DFT results

* C(0001) (graphite), one impact of a neutral 48 eV Ar atom, incident along the normal, aimed at a point 0.1 Å from the highest C atom, on a line that passes 0.10 Å from C at the top and 1.36 Å from C at the top, slab at 0 K: r2SCAN molecular dynamics (remark: one trajectory, not a mean) depth of the lowest point of the Ar trajectory below the topmost target atom (negative above it) -0.03 angstrom, closest-approach distance r$_{min}$ of the projectile to any carbon atom 1.27 angstrom, largest kinetic energy acquired by a recoiling C atom of the target 15.12 eV
* bare Si(100)-p(2×2) surface with asymmetric dimers, one impact of a neutral 25 eV Ar atom, θ$_i$ = 0° from the normal, aim point 0.1 Å off the topmost Si, impact parameter b = 0.10 Å (top Si) and 1.82 Å (Si, 1.4 Å deep), T$_{slab}$ = 0 K: r2SCAN molecular dynamics (remark: one trajectory, not a mean) depth of the lowest point of the Ar trajectory below the topmost target atom (negative above it) 0.12 angstrom, closest-approach distance r$_{min}$ of the projectile to any silicon atom 1.53 angstrom, largest kinetic energy acquired by a recoiling Si atom of the target 19.01 eV